First-principles data

Formula	Symmetry	Theory	c33 [GPa]	c44 [GPa]	ν (Hill average)	Longitudinal sound speed in the polycrystalline material [km s⁻¹]	Transverse sound velocity v_t of the polycrystalline aggregate [km s⁻¹]	Elastic-constant Debye temperature T_D [K]
Ti2Cu2WRu3 intermetallic	P4mm	HSE06	353.5	111.5	0.284	5.824	3.199	441.5